We ran r2SCAN with spin-orbit coupling on Ga16W2O24Se3S (Pm) and found that its bandgap computed using r2SCAN with SOC is 1.40 eV.
When Cs6ZnTl6Ge6 (R-3m) is calculated with r²SCAN, the mass per unit volume is 5.14 g/cm³, the energy relative to competing phases is 46 meV/atom and the crystal binding energy relative to isolated atoms is 2.35 eV atom⁻¹.
When KAg2SbS4 (No. 121) is calculated with HSE, the ω_max(Γ) in HSE06 without LO-TO splitting is 383 cm⁻¹, the IR intensity of the strongest mode (HSE06) is 448 km/mol per formula unit, the HSE06 total integrated infrared absorption intensity per unit volume is 7.45 km/mol per Å³ and the HSE06 intensity of the strongest IR band as a share of the total IR intensity is 29 %.
When KCr7O12 (No. 148) is calculated with r²SCAN, the mass per unit volume is 5.06 g/cm³, the energy relative to competing phases is 183 meV/atom, the crystal binding energy relative to isolated atoms is 5.15 eV atom⁻¹ and the density of states at the Fermi level is 0.25 per eV per atom.
We ran r²SCAN on Pa3Ir3Sb4 (I-43d) and found that its heat of formation is -0.90 eV atom⁻¹.
We ran r²SCAN on Bi2TeS2 (No. 62) and found that its calculated band gap is 1.45 eV.
When Al2O3 (No. 36) (temperature: 300) is calculated with HSE, the κph at 300 K along the most thermally conductive direction, from the BTE at the HSE06 level is 37.37 W m⁻¹ K⁻¹, the directionally averaged lattice thermal conductivity κL of the isotopically pure crystal at 300 K from the HSE06 phonon BTE is 31.89 W m⁻¹ K⁻¹, the four-phonon scattering rate normalized to the total rate for heat-carrying phonons at 300 K (BTE at the HSE06 level) is 13.0 %, the mean free path above which phonons carry half of the heat at 300 K (Boltzmann transport, HSE06) is 75.0 nm, the BTE-calculated a-axis lattice thermal conductivity κL at T = 300 K at the HSE06 level is 24.25 W m⁻¹ K⁻¹ and the lattice thermal conductivity along the b axis at 300 K from the Boltzmann transport equation with HSE06 is 33.89 W m⁻¹ K⁻¹. Experiment gives Al2O3 (corundum, R-3c) a thermal conductivity of 0.3 W/(cm K) (in the basal plane, 298 K).
We ran r2SCAN+rVV10 on Li3VS4 (No. 215) and found that its volume per atom is 25.3 Å^3/atom.
We ran r2SCAN+U on Ba2V3O9 (No. 4) and found that its bulk elastic modulus is 54 GPa.
We ran r2SCAN's bands fitted to HSE06's (with spin-orbit coupling) on YInSe2 (R-3m) (temperature: 600, bands: hse06, carriers: holes, doping: 19) and found that its SOC-included HSE06 gap of the input bands is 1.15 eV.
When TiMoH2S2 (No. 26) is calculated with r2SCAN+rVV10, the volume per atom is 11.6 Å^3/atom.
When Ta5W4B2 (No. 65) is calculated with r²SCAN, the mass per unit volume is 17.00 g/cm³, the energy relative to competing phases is 18 meV/atom, the crystal binding energy relative to isolated atoms is 8.02 eV atom⁻¹ and the density of states at the Fermi level is 0.36 per eV per atom.
When SiP (No. 84) (carriers: holes) is calculated with PBEsol, with the gap widened to HSE06's, the optical dielectric constant ε∞ with the gap opened to match HSE06 is 9.1 and the static dielectric constant ε0 with a scissor correction to the HSE06 gap is 10.9.
We ran r²SCAN on CoAsS (No. 31) and found that its magnetization M is 0.00 μB per atom.
When HfGeSi (No. 63) (spin-orbit: if heavy) is calculated with the Boltzmann equation for a metal (r2SCAN, scaled by Ziman's formula, with PBEsol's spin-orbit correction), the phonon-limited resistivity at 77 K from the Ziman formula (r2SCAN, including any spin-orbit correction) is 2.67 μΩ-cm.
We ran strained cells' stresses (r2SCAN+U) on Cu3AuO2 (I4132) (temperature: 600, bands: hse06, carriers: electrons, doping: 19) and found that its longitudinal modulus used as AMSET input is 125 GPa.